Calculated properties

ZrN (zirconium(III) nitride) (#194), (10-10)-oriented surface, d_slab = 11.0 Å by GGA-PBEsol -> workfunction 4.01 eV; vs lab value: ZrN (Fm-3m): work function 3.9 eV
ZrHfPb2O6 (#44) by MACE-MPA-0 (machine-learned potential) -> cell volume per atom 14.9 Å^3/atom
orthorhombic CuSrO2, neutral O vacancy (VO) (6-fold site), supercell of 32 atoms by GGA-PBE -> density of states within about 0.4 eV of the Fermi energy 0.220 states/eV per atom
CuInSe2 (copper indium selenide) (#156), neutral Se vacancy (VSe) (next to 1 Cu and 3 In), supercell of 36 atoms by GGA-PBE -> average outward relaxation of the first-neighbor shell around the defect -0.227 angstrom, largest displacement magnitude among host-lattice atoms 0.482 angstrom
LaY (R3m), (11-20) surface, 7.4 Å film by GGA-PBE -> workfunction 2.82 eV
Cu3InO2 (#166), Pb-for-In substitution (PbIn), 1 of 4 replaced by PW91 (remark: doubtful: it includes the strain energy of another functional's geometry) -> energy of substitution 0.48 eV
CuAu3 (#123) by LDA -> density of states within about 0.4 eV of the Fermi energy 0.276 states/eV per atom
In2TeS (P3m1) by PBE+D3(BJ) -> bulk modulus 26 GPa
InBP2 (#160), neutral In vacancy (VIn), supercell of 28 atoms by GGA-PBEsol -> average outward relaxation of the first-neighbor shell around the defect -0.413 angstrom, largest displacement magnitude among host-lattice atoms 0.607 angstrom
hexagonal vanadium diboride, C-for-B substitution (C_B), 1 of 16 replaced by LDA -> density of states within about 0.4 eV of the Fermi energy 0.428 states/eV per atom
Ga3PSb2 (#156), neutral Sb vacancy (VSb) (site 3 of 4), 36-atom host supercell, chemical potentials taken from the elemental phases by MACE-MPA-0 (machine-learned potential) -> formation energy E_f 1.99 eV
InSb (indium monoantimonide), slab cut parallel to the (110) plane, around 9 angstroms thick, outermost antimony swapped out for arsenic by PBEsol+D3(BJ) -> valence band maximum below the vacuum level 4.71 eV
NiPtGe2 (100) surface (#31), d_slab = 5.4 Å by vdW-DF-cx -> workfunction 4.71 eV
Sn2Ge5Si5 (#156), neutral Ge vacancy (VGe) (site 1 of 5), supercell of 36 atoms by HSE (remark: doubtful: the step to a band edge, which was taken from another method's bands, may not hold here) -> computed E_LUMO − E_HOMO 0.000 eV
Pb3CdO4 (#99), ultrathin sheet, 1L nanosheet by PBE+D3(BJ) (remark: doubtful) -> valence band maximum below the vacuum level 4.03 eV
Pd2GeSi (010) surface (#11), d_slab = 3.5 Å by GGA-PBE -> workfunction 4.54 eV